Computed values

wurtzite AlN (P63mc), S on N's site, charge +1 by DFT-PBEsol -> separation between the sulfur atom and each of its 3 nearest aluminum atoms 2.20 Å, spring constant along the S–Al axis for each of the 3 nearest Al atoms 10.1 eV/Å², separation between sulfur and its 4th closest neighboring aluminum atom 2.26 Å, spring constant along the line from sulfur to the 4th closest aluminum atom 6.9 eV/Å²
α-Al2O3, S_{O}, zero net charge by DFT-PBEsol -> separation between the sulfur atom and each of its 2 nearest aluminum atoms 2.09 Å, spring constant along the S–Al axis for each of the 2 nearest Al atoms 15.7 eV/Å², interatomic distance r(S–Al) to the 3rd through 4th closest Al atoms 2.18 Å, k_stretch(S–Al) for the 3rd–4th nearest Al 10.3 eV/Å²